Simulation summary

Q: What does r2SCAN+rVV10 give for MoO2Cl2 adsorbed on a full inhibitor layer of bis(dimethylamino)dimethylsilane (bound by SiMe2(NMe2)2 → SiC4H12N* + C2H6N*; 1.1 per nm²) on TiN (100), bare (slab cell with a surface area of 1.78 nm²)?
A: The shortest distance from the molecule's Mo to the surface's N is 2.18 Å, the shortest distance from the molecule's O to the surface's Ti is 1.88 Å, the height of the precursor's Mo above the undisturbed layer's top heavy atom is -0.9 Å and the net Bader charge of the adsorbed molecule is -1.57 e.